First-principles data

crystal; space group; theory; Curie temperature [K]; mean field temperature [K]; Curie Weiss temperature [K]; magnon bandwidth [meV]; spin wave stiffness [meV Å²]; exchange stiffness [pJ/m]
AgMn4O8; I4/m; DFT (r2SCAN); 62; 73; 73; 24; 55; 2.1